1. C1 Hf3 N5 Zr3 (space group Pmm2, orthorhombic), arsenic incorporated on the nitrogen sublattice (site 3 of 5), sublattice concentration 1/10: HSE06 substitution energy 4.4 eV
2. TaWMo2 (space group Imm2): PBEsol volume 16 Å³ per atom